gas-phase dissociative ionization e⁻ + AlH(OSiMe3) → AlH + OSiMe3⁺ (rearranged) + 2 e⁻ / r2SCAN-D4//ωB97X-D3(BJ) (remark: not checked against measurements) / thermochemical threshold at 0 K 10.57 eV